HSE06 run on 2H-WS2 (P63/mmc), K on W's site (remark: not converged with the cell's size; a lower state may be missing) finished: zero-phonon line for hole capture in charge state -2 = 0.80 eV, Franck-Condon shift dFC for capture of a hole by a center of charge -2 = 0.06 eV, Eem (radiative h⁺ capture, initial charge -2) = 0.74 eV, photoluminescence linewidth at room temperature for recombination of a valence-band hole with the defect in charge state -2 = 0.14 eV
PBEsol + Boltzmann transport run on AuAl₂(110) (CaF2 structure) with 1 F_ads per cell, surface cell area 153 Å² (remark: the same calculation in r2SCAN missed its lab check on pure metals; the bare face reconstructs in this cell) finished: fraction of drift momentum lost in surface scattering, 1 - p (0 if specular) = 0.399, one surface's contribution to (ρ − ρ0)d in a thick film, averaged over all current directions = 7.00 μΩ cm nm, resistivity size-effect coefficient per surface, Δρ × t, thick-film limit, transport along [11̄0] = 5.26 μΩ cm nm, resistivity size-effect coefficient per surface, Δρ × t, thick-film limit, transport along [001] = 8.69 μΩ cm nm, diffuse electron scattering cross section per defect = 16.9 Å², resistivity-thickness product increment from surface defects, per unit areal density (1 nm⁻²), referenced to the clean surface = 2.97 μΩ cm nm
transition-state theory on r2SCAN+rVV10 (no better than guessing on published processes) run on bare TiN(100) versus amorphous SiO2 with 4.1 OH per nm², initial uptake of (benzene)(1,3-cyclohexadiene)ruthenium after the inhibitor bis(dimethylamino)dimethylsilane (100 Pa; a layer with a one-molecule gap in each cell wherever it stays), precursor at 10 Pa (remark: this method missed its lab check on sticking probabilities; first steps on ideal surfaces, not a film's selectivity; one patch of a glass that a learned potential made; the slab has a lower form; this approach missed its lab check on selectivity; uptake on SiO2 is rough; uptake on TiN(100) is rough) finished: decades of uptake selectivity, TiN(100) over SiO₂, at 150 °C = 18.3, decades of uptake selectivity, TiN(100) over SiO₂, at 250 °C = 15.5
ωB97M-V//ωB97X-D3(BJ) run on removal of SH from gaseous SeH(SH) to leave SeH (remark: not checked against measurements) finished: bond dissociation energy at 0 K = 2.32 eV
r2SCAN+rVV10 run on a-SiO₂ (4.1 OH/nm²), band of the umbrella of CH3 bonded to N (3 modes per cell) at the reacting site after the step O-H* + Hf(NEtMe)4 → O-Hf(NEtMe)3* + HNEtMe, 1.5 nm² per periodic cell (remark: not checked against measurements; one small patch, and a learned potential made the glass; the product may have lower forms) finished: out-of-plane IR intensity per cell = 1.1 km/mol
RPBE//rev-vdW-DF2 run on CH₃NC(CH₃)(O)NCH₃* → CH₃NC(CH₃)O* + CH₃N* on Ru(0001) finished: activation energy from the adsorbed reactant = 0.30 eV
ωB97M-V/SMD//B3LYP-D4 run on reaction of HF with Si(OH)₃(SnH₃) in water to give SiF(OH)₃ and SnH₄, 1 M in pure H2O, no dissociation, no explicit solvent waters (remark: checked against only a few measurements; the continuum hydrates HF too weakly) finished: free-energy change ΔG from reactants to products at 25 °C = -141.9 kJ mol⁻¹, electronic reaction energy = -131.6 kJ mol⁻¹
HSE06 run on hydrogen interstitial near the heterointerface of an amorphous HfO₂ film on amorphous InGa₃Zn₂O₈, within amorphous InGa₃Zn₂O₈, 0.2 Å off interface 1, attached to 1 O in charge state q = +1, to 1 Hf and 1 Zn in charge state q = -1, electron chemical potential at the VBM of a-InGa₃Zn₂O₈, H₂ molecules as reference (remark: one site in one model; not checked against measurements) finished: formation energy of the +1 charge state = -3.65 eV, formation energy of the 0 charge state = 2.30 eV, formation energy of the -1 charge state = 4.50 eV
transition-state theory on PBEsol with r2SCAN+rVV10's prefactor run on Cu on Ta(110)-supported pseudomorphic bilayer Nb (one adatom) (remark: not checked against measurements; the added element's arrangement is assumed) finished: surface-diffusion hop rate per path, lowest-barrier direction, 25 °C = 1.8e+07 s⁻¹, surface-diffusion hop rate per path, lowest-barrier direction, 100 °C = 1.7e+08 s⁻¹, surface-diffusion hop rate per path, lowest-barrier direction, 250 °C = 2.1e+09 s⁻¹, surface-diffusion hop rate per path, lowest-barrier direction, 400 °C = 8.5e+09 s⁻¹
HSE06-D3(BJ)//r2SCAN+rVV10 run on Si(100)-(2×1) surface with every surface dimer terminated by one Cl per atom, etch step (*Si)2SiCl2 + Cl(g) → (*Si)SiCl3 + *Si• (Cl• breaking the Si-Si back bond; once the site has reacted with 1 Cl2), 1.18 nm² slab cell (remark: not checked against measurements; includes the strain of a crowded layer; without the halogen atom's spin-orbit coupling) finished: ΔE_ads before reaction (negative if bound) = -0.33 eV
r2SCAN run on RuAl (Pm-3m), Cl migration by the interstitial mechanism, at the highest saddle for diffusion in three dimensions, Cl next to 3 Al and 2 Ru finished: closest Cl-Al contact = 2.09 Å, closest Cl-Ru contact = 2.16 Å, distance from Cl to the nearest ideal Al lattice site = 1.52 Å, Cl hop length = 2.11 Å
r2SCAN + T-matrix and Boltzmann transport run on monoclinic HfO₂ (P2₁/c), phosphorus dopant on a hafnium site, charge state +1, off-center P, free-carrier scattering neglected, defect concentration 1×10²⁰ cm⁻³, directionally averaged (remark: this method missed its lab check on dopants that give free carriers; the defect's scattering is probably a little low; the host's anharmonic force constants fit less well than usual) finished: κ_lat(200 K) = 11.9 W/(m·K), κ_lat(400 K) = 7.07 W/(m·K), κ_lat(600 K) = 5.21 W/(m·K)
ωB97M-V//ωB97X-D3(BJ) run on gaseous Mo(C2Me2)(CO)4, name: (2-butyne)tetracarbonylmolybdenum finished: energy of the relaxed cation relative to the cation at the neutral geometry = -0.31 eV, negative-ion energy change on relaxing from the neutral's geometry = -0.21 eV
PBE0-D3(BJ)//ωB97X-D3(BJ) run on reaction SnH₂(NH₃)(g) + e⁻ → SnH(NH₃)⁺(g) + H⁻(g) + e⁻ (remark: not checked against measurements) finished: thermochemical threshold Eth(0 K) = 8.21 eV
DD-PBE0 run on F_O defect in a-In-Ga-Zn-O with a cation ratio of In:Ga:Zn = 3:1:1, site-averaged, Fermi level at the conduction band minimum (n-type limit), ½F₂ and ½O₂ references (remark: a learned potential made the glass; not checked against measurements; the sites that gave a value needn't be typical; some sites trap no further electrons; some of its traps are shallow in r2SCAN, and may ionise in a larger cell) finished: energy required to form the defect in charge state -1 = 0.33 eV
r2SCAN run on NiSi (Pnma), MnP-type structure, axes b < a < c, in biaxial tension in (010), equal strains in the plane, free along its normal finished: perpendicular strain ε⊥ at an in-plane biaxial strain of 20% = -20.4 %
one-shot HSE06 on r2SCAN+rVV10 orbitals and geometries run on M-phase (P21/c) Hf₀.₅Zr₀.₅O₂ (1̄11) film with 5 layers of metal ions and vacuum on both sides, alternating Hf and Zr planes, 1 HCl adsorbed per 44 Å² cell on each surface (remark: not checked against measurements; sensitive to the arrangement of H; the k-mesh can miss a band edge) finished: IP (average of both sides) = 7.93 eV, electron affinity χ (two-surface average) = 2.58 eV, calculated bandgap (counting any surface states) = 5.3 eV
scalar-relativistic LDA run on free pair of neutral potassium and lead atoms, lowest state found, impact parameter b = 0, vs. Ecm (remark: not checked against measurements; lacks spin-orbit coupling, which matters here) finished: classical turning point at 1 eV = 2.279 Å, classical turning point at 3 eV = 2.087 Å, classical turning point at 10 eV = 1.779 Å, classical turning point at 30 eV = 1.482 Å, classical turning point at 100 eV = 1.158 Å
r2SCAN run on amorphous InGaZnO_x (In/Ga/Zn molar ratio 2/2/1), O atom (bonded to 1 In, 1 Ga and 1 Zn; 3.07 Å from the defect) at interstitial H (charge -1; as a hydroxyl; nearest metals Ga at 2.7 Å, Zn at 2.7 Å, In at 2.9 Å, In at 2.9 Å and In at 3.1 Å) (remark: not checked against measurements; a learned potential made the glass; metals trap two of the electrons, and in HSE06 such forms are almost never as stable as charge +1; without the cell's charged background, about 0.2 eV higher per unit of positive charge; with the core hole its sign may differ) finished: ΔEB(O 1s, initial state) with respect to the pristine-film O average = -0.10 eV, O 1s binding energy shift without final-state effects, relative to the same atom in the absence of the defect = -0.15 eV
LAK on r2SCAN geometries run on amorphous In-Zn oxide (In:Zn = 1:2), O atom (of a hydroxyl; neighbours Zn at 1.99 Å (which has 4 O), Zn at 2.13 Å (4 O), In at 2.29 Å (6 O); H at 0.989 Å; 0.99 Å from the defect) at interstitial H (charge +1; as a hydroxyl; nearest metals Zn at 2.5 Å, Zn at 2.5 Å, In at 2.7 Å, In at 2.9 Å and Zn at 3.1 Å) (remark: such values missed their lab check; a learned potential made the glass; includes a lasting rearrangement of the glass; the sign means little, as η is near 1) finished: electric quadrupole coupling constant C_Q of the O-17 nucleus = -4.94 MHz, electric-field-gradient (EFG) asymmetry η = 0.80
transition-state theory on optB88-vdW//r2SCAN+rVV10 run on bare TiN(100) slab, reaction SiMe3Cl → SiC3H9* + Cl* (SiMe3Cl = chlorotrimethylsilane), in-plane cell area 1.16 nm², pressure of the gas 10 Pa (remark: r2SCAN+rVV10 missed its lab check on sticking probabilities; its electronic state is in doubt; with estimated vibrations) finished: log10 of the net rate per site in s⁻¹ at 150 °C, for this reaction in the absence of competing ones = -5.2, log10 of the net rate per site in s⁻¹ at 250 °C, for this reaction in the absence of competing ones = -4.3, log10 of the net rate per site in s⁻¹ at 350 °C, for this reaction in the absence of competing ones = -3.7, log10 of the net rate per site in s⁻¹ at 450 °C, for this reaction in the absence of competing ones = -3.8
PBEsol on HSE06 geometries run on SiO₂ on polar 4H-SiC surfaces, O vacancy (charge 0; 1.7 Å into the amorphous SiO2 from the interface at the C face (000-1) of 4H-SiC; nearest its centre are Si at 1.5 Å, Si at 1.5 Å and O at 2.3 Å) in a stack (remark: atoms' shifts narrowly missed their lab check; one small model of the interface) finished: defect-induced C 1s core-level binding energy shift (initial-state approximation, single atom at 2.9 Å from the defect centre, higher-valued of 2 groups there) = 0.02 eV, change in initial-state O 1s binding energy caused by the defect at one atom 2.9 Å from its centre = -0.12 eV, change in initial-state Si 2p binding energy caused by the defect at one atom 3.1 Å from its centre = -0.06 eV, change in initial-state C 1s binding energy caused by the defect at one atom 3.4 Å from its centre = 0.07 eV, change in initial-state Si 2p binding energy caused by the defect at one atom 3.6 Å from its centre = 0.07 eV, change in initial-state Si 2p binding energy caused by the defect at one atom 3.7 Å from its centre = 0.14 eV
HISS run on single water molecule introduced into a-InGaZnO₄ (remaining whole or reacting to form two -OH groups) (remark: a learned potential made the glass; not checked against measurements, and a related check on crystals missed) finished: standard deviation over sites beside voids of the energy as two hydroxyls less that as the whole molecule = 0.29 eV
r2SCAN-D4//ωB97X-D3(BJ) run on the gas-phase dissociative ionization e⁻ + In(SiCl3)Cl2 → InCl2 + SiCl3⁺ + 2 e⁻ (remark: not checked against measurements) finished: thermochemical threshold Eth(0 K) = 10.26 eV